Computed values

Compound	Symmetry	System	Method	DOS within ~0.4 eV of E_F [states/eV per atom]
Sc3Cu2Ga3	Cmcm, no. 63	Lu_Sc center (next to 4 Cu, 7 Ga and 4 Sc), 1/18 substitution	r2SCAN	0.558
TaMoN	P4/nmm, no. 129	Na_Mo center, 1/8 substitution	WC	0.364
SnGe3Si	Cm	neutral Ge vacancy (next to 3 Si and 1 Sn), 30-atom cell	r2SCAN	0.204
SrY2Sn9	P4/mmm, no. 123	-	LDA	0.478